Computed values

We ran optB88-vdW//rev-vdW-DF2 on the reaction AlH3(N(CH3)3)* → AlH2(N(CH3)3)* + H* on Mo(110) precovered with 2.3 (Cp) per nm² (1.75 nm² cell) (remark: the same calculation in rev-vdW-DF2 missed its lab check on clean surfaces' barriers; it may split as it lands) and found that its activation barrier from the adsorbed reactant is 0.15 eV.
When H abstraction from (CH3)3CNH2* forming CH3C(CH2)(CH3)NH2* and H* on Rh(111) functionalized with 1.9 acac per nm² (1.57 nm² cell, acac: acetylacetonate) is calculated with rev-vdW-DF2 (remark: this method missed its lab check on clean surfaces' barriers), the activation barrier from the adsorbed reactant is 0.65 eV.
We ran r²SCAN+rVV10//rev-vdW-DF2 on (CH3)3CNH2* dissociation to CH3C(CH2)(CH3)NH2* + H* on PF3/Ir(111) with 2.9 PF3 species/nm² (1.03 nm² cell) (remark: the same calculation in rev-vdW-DF2 missed its lab check on clean surfaces' barriers) and found that its activation barrier from the adsorbed reactant is 0.79 eV and its energy of the transition state less that on the clean surface, both relative to the gas is 0.16 eV.